Computed values

[LAK ΔSCF on r2SCAN geometries] low-density a-InGaZnO4 (ρ = 4.75 g/cm³), Ga atom (with a share of the trapped electrons; neighbours O at 1.84, 1.87 and 1.90 Å; nearest metal In at 2.61 Å; 1.88 Å from the defect) at an O vacancy (charge 0; the missing O was bonded to 2 In and 1 Ga; nearest metals In at 1.5 Å, Ga at 1.9 Å, Zn at 3.0 Å, In at 3.1 Å and Ga at 3.4 Å) (remark: not checked against measurements; a learned potential made the glass; includes a lasting rearrangement of the glass): ΔBE(Ga 2p) relative to the Ga mean in the defect-free film = -0.53 eV